tetragonal ordered Sn₀.₅Ge₀.₅Si₂N₄ (space group I4̄), neutral Sn vacancy, 56-site supercell; WC; total magnetization of the cell 4 μ_B; largest atomic spin magnetic moment 0.664 μ_B
CuInTe2 (space group I-42d), Zr substituting for In, 1 in 10; HLE16; total magnetization of the cell 1.001 μ_B; largest atomic spin magnetic moment 0.922 μ_B
monoclinic VMg₅O₆ (space group C2/m), substitutional S on the O site (site 2 of 2), 1 out of 18; GGA-PBEsol; total magnetization of the cell 9 μ_B; largest atomic spin magnetic moment 2.298 μ_B
orthorhombic RhAgF₄ (space group Cmmm), substitutional Pd on the Rh site, with 25% palladium; LDA (remark: doubtful: the moment doesn't fit the electron count, so bands are partly filled on this k-mesh); total magnetization of the cell 0.836 μ_B; largest atomic spin magnetic moment 0.554 μ_B
orthorhombic Ca₃SiO (space group Imma), substitutional Ir on the Ca site (10-fold site), 1 out of 18; HSEsol (remark: doubtful: the k-mesh, or the interpolation on it, may be too coarse); total magnetization of the cell 0.250 μ_B; largest atomic spin magnetic moment 0.094 μ_B
triclinic molybdic anhydride (space group P1), neutral O vacancy (site 12 of 12), 32-site supercell; GGA-PBEsol (remark: doubtful); total magnetization of the cell 0.117 μ_B; largest atomic spin magnetic moment 0.015 μ_B
trigonal VW₃S₄Se₄ (space group P3m1), neutral W vacancy (next to 6 Se), 36-site supercell; HSE12; total magnetization of the cell 3.786 μ_B; largest atomic spin magnetic moment 1.203 μ_B
cubic aluminium antimonide (space group F4̄3m), substitutional vanadium on the Al site, 1 out of 16; r²SCAN; total magnetization of the cell 2 μ_B; largest atomic spin magnetic moment 2.184 μ_B
rhombohedral VCr₃InTe₈ (space group R3m), neutral Te vacancy (next to 3 Cr), 26-site supercell; HISS; total magnetization of the cell 22 μ_B; largest atomic spin magnetic moment 3.707 μ_B
tetragonal Al₂GaBN₄ (space group I4̄), substitutional Zn on the Ga site, 1 out of 5; GGA-PBEsol (remark: doubtful: the moment doesn't fit the electron count, so bands are partly filled on this k-mesh); total magnetization of the cell 0.852 μ_B; largest atomic spin magnetic moment 0.088 μ_B
K2AlH5 (space group P4/mmm), neutral Cu interstitial, 32-atom cell; GGA-PBEsol (remark: doubtful: the moment doesn't fit the electron count, so bands are partly filled on this k-mesh); total magnetization of the cell 0.852 μ_B; largest atomic spin magnetic moment 0.030 μ_B
CrPS3Te, Zn substituting for Cr in a sheet, 1 in 6; GGA-PBEsol; total magnetization of the cell 14 μ_B; largest atomic spin magnetic moment 2.704 μ_B
trigonal VZrI₆ (space group P3̄1m), substitutional Se on the I site, 1 out of 18; r2SCAN+D3(BJ) (remark: not the ground state); total magnetization of the cell 8 μ_B; largest atomic spin magnetic moment 2.636 μ_B
tetragonal vanadyl molybdate (space group P4/n), substitutional Fe on the Mo site, 1 out of 4; HSE; total magnetization of the cell 4 μ_B; largest atomic spin magnetic moment 3.809 μ_B
tetragonal SnMnTl₂Te₄ (space group I4̄2m), neutral Mn vacancy, 32-site supercell; r²SCAN (remark: not the ground state); total magnetization of the cell 13.07 μ_B; largest atomic spin magnetic moment 4.457 μ_B
trigonal WMn₂Ba₃O₉ (space group P3̄m1), neutral Mn vacancy, 30-site supercell; r2SCAN+rVV10; total magnetization of the cell 9 μ_B; largest atomic spin magnetic moment 2.693 μ_B
hexagonal ordered Si₀.₅Ge₀.₅ (space group P6₃mc), substitutional Mn on the Si site (site 1 of 3), 1 out of 18; LDA (remark: doubtful: the moment doesn't fit the electron count, so bands are partly filled on this k-mesh); total magnetization of the cell 3.438 μ_B; largest atomic spin magnetic moment 3.200 μ_B
hexagonal ordered Sn₁.₅Si₁.₅N₄ (space group P6̄), substitutional Bi on the Si site, 1 out of 6; GGA-PBEsol (remark: doubtful); total magnetization of the cell 0.312 μ_B; largest atomic spin magnetic moment 0.060 μ_B
LaY5N6 (space group C2/m), Gd substituting for La, 1 in 4; GGA-PBEsol; total magnetization of the cell 7 μ_B; largest atomic spin magnetic moment 6.877 μ_B
hexagonal NaBC (space group P6₃/mmc), substitutional Sr on the Na site, with 7.14% strontium; r²SCAN (remark: doubtful); total magnetization of the cell 0.176 μ_B; largest atomic spin magnetic moment 0.018 μ_B
orthorhombic tantalum dioxide fluoride (space group Imma), neutral F vacancy, 32-site supercell; r²SCAN (remark: doubtful); total magnetization of the cell 0.329 μ_B; largest atomic spin magnetic moment 0.045 μ_B
Al2SnWO8 (space group Cm), Bi substituting for Sn, 1 in 4; GGA-PBEsol; total magnetization of the cell 1 μ_B; largest atomic spin magnetic moment 0.179 μ_B
monoclinic InSc₅YN₇ (space group Cm), neutral Sc vacancy (site 4 of 5), 28-site supercell; GGA-PBEsol (remark: doubtful); total magnetization of the cell 0.289 μ_B; largest atomic spin magnetic moment 0.074 μ_B
rhombohedral RuNa₄H₆ (space group R3̄c), substitutional Rh on the Ru site, 1 out of 4; LDA (remark: doubtful); total magnetization of the cell 0.279 μ_B; largest atomic spin magnetic moment 0.055 μ_B
chalcopyrite-type zinc tin antimonide, substitutional Mn on the Sn site, with 10% manganese; r²SCAN (remark: doubtful: the moment doesn't fit the electron count, so bands are partly filled on this k-mesh); total magnetization of the cell 3.778 μ_B; largest atomic spin magnetic moment 4.260 μ_B
trigonal Sn₄ZrS₆Se₄ (space group P3m1), substitutional P on the S site (site 4 of 6), 1 out of 18; r2SCAN+rVV10; total magnetization of the cell 1 μ_B; largest atomic spin magnetic moment 0.454 μ_B
monoclinic KAsS₃ (space group P2₁), neutral As vacancy, 30-site supercell; LDA; total magnetization of the cell 0.998 μ_B; largest atomic spin magnetic moment 0.208 μ_B
wurtzite zinc monoselenide (space group P6₃mc), substitutional Ta on the Zn site, with 6.25% tantalum; r2SCAN+rVV10; total magnetization of the cell 2.929 μ_B; largest atomic spin magnetic moment 1.511 μ_B
wurtz-stannite Cu₂MgSiS₄, substitutional Sb on the S site (site 2 of 3), 1 out of 16; r2SCAN+D3(BJ)-ATM; total magnetization of the cell 1 μ_B; largest atomic spin magnetic moment 0.179 μ_B
ilmenite-type nickel titanium trioxide, substitutional Sc on the Ni site, 1 out of 8; r²SCAN (remark: not the ground state); total magnetization of the cell 13 μ_B; largest atomic spin magnetic moment 1.632 μ_B
Rb2CuCl2Br2 (space group P21/c), Ga substituting for Cu, 1 in 4; r²SCAN (remark: doubtful); total magnetization of the cell 2 μ_B; largest atomic spin magnetic moment 0.413 μ_B
rhombohedral SrB₂MnO₆ (space group R3̄), substitutional S on the O site, 1 out of 24; EV93; total magnetization of the cell 12 μ_B; largest atomic spin magnetic moment 2.839 μ_B